Simulation summary

SevenNet-0 (machine-learned potential) gives Mg3SSeTe (P3m1) an E_form of -1.15 eV atom⁻¹.

GGA-PBE predicts that Na2O6IBr (Cm) (remark: doubtful: it includes the strain energy of another functional's geometry) has an E_form of -0.60 eV atom⁻¹.